Simulation summary

We ran r2SCAN+U on MgNi4O5(O2)2 (P2/c) and found that its effective mass of electrons is 1.70 m₀.
We ran r2SCAN+rVV10 on monoclinic Os2OF8 (C2/m) and found that its effective mass of electrons is 6.60 m₀.